When In2NSb (space group R3m) is calculated with r2SCAN meta-GGA, the formation energy per atom is 0.13 eV per atom.
When PdCuAl2 (space group Fm-3m) is calculated with GGA-PBEsol (remark: without LO-TO splitting), the highest phonon wavenumber at q = 0 (without LO–TO splitting) is 288 cm⁻¹.